HSE06+rVV10 on r2SCAN+rVV10 geometries gives one Ta atom on free-standing monolayer 1H-WS2 with one S vacancy in the upper face (where it lands from above, in a periodic sheet of 80 atoms) a highest occupied eigenvalue aligned to the electrostatic vacuum potential on the atom's side of -4.79 eV and an E_LUMO − E_vac (atom side) of -3.59 eV. r2SCAN+rVV10 gives Ti adatom on suspended single-layer 1H-MoS2 with a single Nb_Mo substitution (where it lands, in a periodic sheet of 81 atoms) a highest occupied eigenvalue aligned to the electrostatic vacuum potential on the atom's side of -4.21 eV and an E_LUMO − E_vac (atom side) of -3.78 eV. r2SCAN+rVV10 predicts that one copper atom on free-standing monolayer 1H-MoS2 with one molybdenum vacancy (where it lands, in a periodic sheet of 80 atoms) has a highest occupied eigenvalue aligned to the electrostatic vacuum potential on the atom's side of -5.68 eV and an E_LUMO − E_vac (atom side) of -5.30 eV. HSE06+rVV10 on r2SCAN+rVV10 geometries predicts that one antimony atom on free-standing monolayer 1H-WS2 with a vacancy of one tungsten and three of its sulfur neighbours (cut from the upper face) (where it lands from above, in a periodic sheet of 77 atoms) has a highest occupied eigenvalue aligned to the electrostatic vacuum potential on the atom's side of -5.68 eV and an E_LUMO − E_vac (atom side) of -4.92 eV. r2SCAN+rVV10 gives one Zn atom on free-standing monolayer h-BN with a single N vacancy (where it lands from above, in a periodic sheet of 71 atoms) a highest occupied eigenvalue aligned to the electrostatic vacuum potential on the atom's side of -3.91 eV and an E_LUMO − E_vac (atom side) of -2.56 eV. r2SCAN+rVV10 predicts that one Ag atom on free-standing monolayer 1T-HfSe2 with one Se vacancy in the upper face (where it lands from above, in a periodic sheet of 47 atoms) (remark: the spin state depends on the k-mesh) has a highest occupied eigenvalue aligned to the electrostatic vacuum potential on the atom's side of -4.91 eV and an E_LUMO − E_vac (atom side) of -4.80 eV. HSE06+rVV10 on r2SCAN+rVV10 geometries gives single Na atom on free-standing ML 1H-MoSe2 with a pair of nearest-neighbour vacant Se columns (where it lands, in a periodic sheet of 77 atoms) a highest occupied eigenvalue aligned to the electrostatic vacuum potential on the atom's side of -5.27 eV and an E_LUMO − E_vac (atom side) of -4.80 eV. r2SCAN+rVV10 predicts that one iron atom on free-standing monolayer 1H-MoS2 with one molybdenum vacancy (where it lands, in a periodic sheet of 80 atoms) has a highest occupied eigenvalue aligned to the electrostatic vacuum potential on the atom's side of -5.58 eV and an E_LUMO − E_vac (atom side) of -5.17 eV. r2SCAN+rVV10 gives free-standing pristine monolayer 1T-HfS2 a highest occupied molecular orbital (HOMO) energy with respect to vacuum of -6.69 eV and an ε_LUMO relative to E_vac of -5.09 eV. HSE06+rVV10 on r2SCAN+rVV10 geometries predicts that free-standing monolayer 1H-MoS2 with a 21.8°, S-S-bonded 5-7 tilt boundary and one adsorbed Sn atom (where it lands, in a periodic sheet of 120 atoms) (remark: the cell has a second, opposite boundary; the spin state depends on the k-mesh) has a highest occupied eigenvalue aligned to the electrostatic vacuum potential on the atom's side of -5.50 eV and an E_LUMO − E_vac (atom side) of -5.10 eV. HSE06+rVV10 on r2SCAN+rVV10 geometries predicts that lone vanadium adatom on suspended monolayer 1H-MoS2 with one Mo vacancy and its entire first S coordination shell of six atoms also vacant (where it lands, in a periodic sheet of 74 atoms) has a highest occupied eigenvalue aligned to the electrostatic vacuum potential on the atom's side of -6.14 eV and an E_LUMO − E_vac (atom side) of -5.40 eV. r2SCAN+rVV10 gives one gallium atom on an unsupported 1H-phase WS2 monolayer with one sulfur vacancy on the upper side (where it lands from above, in a periodic sheet of 80 atoms) a highest occupied eigenvalue aligned to the electrostatic vacuum potential on the atom's side of -5.09 eV and an E_LUMO − E_vac (atom side) of -4.56 eV.